Ti17CuAg9 (I4mm)
functional: rMS-RPBEl
DOS within ~0.4 eV of E_F: 0.759 states/eV per atom

LaFeAl₁₁ (No. 2), neutral interstitial lanthanum (Laᵢ), 26-atom cell
functional: OFR2
DOS within ~0.4 eV of E_F: 0.512 states/eV per atom

NiIn₆Bi₂ (No. 157)
functional: AM05
DOS within ~0.4 eV of E_F: 0.468 states/eV per atom

VMnNi14 (P4/mmm), neutral V-on-Ni antisite (site 5 of 5), 32-atom cell
functional: N12
DOS within ~0.4 eV of E_F: 1.451 states/eV per atom
spin polarization around the Fermi energy: -8.79 %
total spin magnetic moment of the cell: 9.694 Bohr magnetons
highest spin magnetic moment among all atomic sites: 2.957 Bohr magnetons

Fe₄Co₃NiB₄ (No. 38), neutral cobalt vacancy (V_Co) (next to 4 B, 4 Co, 4 Fe and 3 Ni), 36-atom cell
functional: BEEF-vdW
DOS within ~0.4 eV of E_F: 0.845 states/eV per atom
spin polarization around the Fermi energy: -37.49 %
total spin magnetic moment of the cell: 32.38 Bohr magnetons
highest spin magnetic moment among all atomic sites: 2.117 Bohr magnetons

Ta4IrC2 (P21/m)
functional: TM
DOS within ~0.4 eV of E_F: 0.481 states/eV per atom

Re3SnS4Te4 (R3m), As substituting for S (next to 3 Re), 1 in 16
functional: r2SCAN+D3(BJ)
DOS within ~0.4 eV of E_F: 0.398 states/eV per atom

Y₃Ru₃Ga₈ (No. 12)
functional: optB88-vdW
DOS within ~0.4 eV of E_F: 0.527 states/eV per atom

ScHfPt₆ (No. 123), neutral platinum vacancy (V_Pt) (next to 4 Hf and 8 Pt), 32-atom cell
functional: hybrid DFT (HSE06)
remark: doubtful
DOS within ~0.4 eV of E_F: 0.342 states/eV per atom

KBaTa2O6 (Fm-3m), neutral Ta vacancy, 30-atom cell
functional: DFT (PBEsol)
DOS within ~0.4 eV of E_F: 0.487 states/eV per atom

Ba₃YNb₂O₉ (No. 164)
functional: optB88-vdW
DOS within ~0.4 eV of E_F: 0.221 states/eV per atom

CaRh₄P₃ (No. 123)
functional: HISS
DOS within ~0.4 eV of E_F: 0.240 states/eV per atom

PuSb (plutonium antimonide) (No. 225)
functional: hybrid DFT (HSE06)
DOS within ~0.4 eV of E_F: 1.361 states/eV per atom
spin polarization around the Fermi energy: 85.67 %
highest spin magnetic moment among all atomic sites: 5.008 Bohr magnetons
experiment: ordered moment = 0.75 μB (NaCl type, for Pu, ferromagnetic phase)

Cu₂HgSnSe₂Te₂ (No. 5), sulfur substitutional on selenium (S_Se), 1 in 8
functional: hybrid DFT (HSE06)
DOS within ~0.4 eV of E_F: 0.037 states/eV per atom

PdBr₂ (palladous bromide) (No. 136), selenium substitutional on bromine (Se_Br), 25% Se
functional: rev-vdW-DF2
DOS within ~0.4 eV of E_F: 0.621 states/eV per atom

MgIn₂Ga₂ (No. 127)
functional: hybrid DFT (HSE06)
DOS within ~0.4 eV of E_F: 0.392 states/eV per atom

TiCu2Al (Fm-3m)
functional: WC
DOS within ~0.4 eV of E_F: 0.448 states/eV per atom

Sc4As2SeS (P2/m), neutral N interstitial, 32-atom cell
functional: DFT (PBEsol)
DOS within ~0.4 eV of E_F: 0.362 states/eV per atom

SnSi₅C₂Ge₄ (No. 1), neutral silicon vacancy (V_Si) (site 4 of 5), 24-atom cell
functional: hybrid DFT (HSE06)
DOS within ~0.4 eV of E_F: 0.094 states/eV per atom

Fe₅GaP (No. 123), nickel substitutional on iron (Ni_Fe) (12-fold site), 1 in 20
functional: DFT (r2SCAN)
DOS within ~0.4 eV of E_F: 0.588 states/eV per atom
spin polarization around the Fermi energy: -19.04 %
total spin magnetic moment of the cell: 45.6 Bohr magnetons
highest spin magnetic moment among all atomic sites: 2.695 Bohr magnetons

V₄C₂PS (No. 187), neutral sulfur vacancy (Vac_S), 32-atom cell
functional: DFT (r2SCAN)
DOS within ~0.4 eV of E_F: 0.549 states/eV per atom

NiAs-type titanium(II) selenide, tungsten substitutional on titanium (W_Ti), 1 in 18
functional: hybrid DFT (HSE06)
DOS within ~0.4 eV of E_F: 0.438 states/eV per atom

Heusler LiNi2Ge (Fm-3m), Pt substituting for Ni, 1 in 16
functional: BLYP
DOS within ~0.4 eV of E_F: 0.569 states/eV per atom

Fe2CoPt2Ni3 (P4mm), neutral Ni-on-Pt antisite, 32-atom cell
functional: r2SCAN+rVV10
DOS within ~0.4 eV of E_F: 0.631 states/eV per atom
spin polarization around the Fermi energy: -51.29 %
total spin magnetic moment of the cell: 44.86 Bohr magnetons
highest spin magnetic moment among all atomic sites: 3.312 Bohr magnetons